Calculated properties

- transition state of oxygen in-diffusion at the Al–Ni-terminated NiAl(110) surface, the most weakly bound atom of an adsorbed layer of 10.0 O atoms/nm² (7 per cell), with the others left on the surface, between its most stable site up to 2.15 Å deep and that 2.15 to 4.3 Å deep: rev-vdW-DF2 wavenumber ν̃ of the lower of two localised O modes across the path in a static lattice 367 cm^-1, O vibrational frequency (higher of two transverse modes, frozen lattice) 514 cm^-1
- the transition state for diffusion of O into the Al/Ir-terminated IrAl(110) surface, 2.0 O atoms/nm², between its most stable site up to 2.15 Å deep and that 2.15 to 4.3 Å deep: rev-vdW-DF2 (remark: a whole plane shifted sideways, so it may depend on the slab's size) wavenumber ν̃ of the lower of two localised O modes across the path in a static lattice 468 cm^-1, O vibrational frequency (higher of two transverse modes, frozen lattice) 725 cm^-1
- O absorbed interstitially just under the Si-terminated TaSi2(10-12) surface, 1.0 O nm⁻², minimum-energy site for 2.15 Å ≤ depth ≤ 4.3 Å: rev-vdW-DF2 lowest of the three vibrational frequencies of O (host atoms fixed) 268 cm^-1, O vib. freq. (fixed host, 2nd highest of 3 modes) 498 cm^-1, largest of the three oxygen vibration frequencies in the rigid-lattice approximation 683 cm^-1
- Cu(111) with subsurface interstitial O, O coverage 5.9 atoms/nm² (3 per cell), most weakly bound atom at its most stable site 2.15–4.3 Å below the surface, the rest staying adsorbed: rev-vdW-DF2 (remark: metastable, as a structure with another adatom moved lies lower) lowest of the three vibrational frequencies of O (host atoms fixed) 345 cm^-1, O vib. freq. (fixed host, 2nd highest of 3 modes) 371 cm^-1, largest of the three oxygen vibration frequencies in the rigid-lattice approximation 416 cm^-1
- one additional O atom incorporated in an amorphous Ta2N matrix, most stable site in one supercell, with Ta atoms at 1.99, 2.14 and 2.36 Å: r2SCAN meta-GGA (remark: a most stable site has a host atom moved to another place, and a lower one may have been missed; a learned potential made the glass) lowest of the three O vibrational frequencies with host atoms fixed 238 cm^-1, intermediate of the three vibrational eigenfrequencies of the O atom in a static host 415 cm^-1, highest of the three local vibrational mode (LVM) frequencies of O in the frozen host 495 cm^-1
- one additional O atom incorporated in an amorphous Ru72B28 matrix, in one cell, at the most stable site, with nearby atoms B 1.40, B 1.44, Ru 2.03 Å away: r2SCAN meta-GGA (remark: a learned potential made the glass) lowest of the three O vibrational frequencies with host atoms fixed 223 cm^-1, intermediate of the three vibrational eigenfrequencies of the O atom in a static host 616 cm^-1, highest of the three local vibrational mode (LVM) frequencies of O in the frozen host 808 cm^-1
- an extra O atom in amorphous Ta50Si20N30, in one cell, at the most stable site, with nearby atoms Ta 1.98, Ta 2.08, Ta 2.18, Ta 2.33 Å away: r2SCAN meta-GGA (remark: a learned potential made the glass) lowest of the three O vibrational frequencies with host atoms fixed 284 cm^-1, intermediate of the three vibrational eigenfrequencies of the O atom in a static host 394 cm^-1, highest of the three local vibrational mode (LVM) frequencies of O in the frozen host 637 cm^-1
- O absorbed interstitially just under the Si-terminated (111) surface of TiSi2 (C54), axes a < b < c, the most weakly bound atom of an adsorbed layer of 4.4 O atoms/nm² (3 per cell), with the others left on the surface, most stable site 2.15 to 4.3 Å deep: rev-vdW-DF2 (remark: the clean surface is partly reconstructed) lowest of the three vibrational frequencies of O (host atoms fixed) 330 cm^-1, O vib. freq. (fixed host, 2nd highest of 3 modes) 398 cm^-1, largest of the three oxygen vibration frequencies in the rigid-lattice approximation 569 cm^-1
- transition state for diffusion of O into the Al-terminated θ-CuAl2(001) surface, O coverage 1.4 atoms/nm², between the most stable subsurface sites at depths of up to 2.15 Å and 2.15–5 Å: rev-vdW-DF2 wavenumber ν̃ of the lower of two localised O modes across the path in a static lattice 198 cm^-1, O vibrational frequency (higher of two transverse modes, frozen lattice) 733 cm^-1
- O_ad on the (0001) face of Ru, O at its most stable site, 1.7 atoms/nm²: rev-vdW-DF2 lowest of the three vibrational frequencies of O (host atoms fixed) 380 cm^-1, O vib. freq. (fixed host, 2nd highest of 3 modes) 385 cm^-1, largest of the three oxygen vibration frequencies in the rigid-lattice approximation 474 cm^-1
- an extra O atom in amorphous WN, in one cell, at the most stable site, with nearby atoms W 1.98, W 2.07, W 2.14 Å away: r2SCAN meta-GGA (remark: a learned potential made the glass) lowest of the three O vibrational frequencies with host atoms fixed 446 cm^-1, intermediate of the three vibrational eigenfrequencies of the O atom in a static host 561 cm^-1, highest of the three local vibrational mode (LVM) frequencies of O in the frozen host 678 cm^-1
- adatom of oxygen on the CoSi2(111) surface terminated by silicon atoms, O at its most stable site, 2.0 atoms/nm²: rev-vdW-DF2 lowest of the three vibrational frequencies of O (host atoms fixed) 177 cm^-1, O vib. freq. (fixed host, 2nd highest of 3 modes) 353 cm^-1, largest of the three oxygen vibration frequencies in the rigid-lattice approximation 708 cm^-1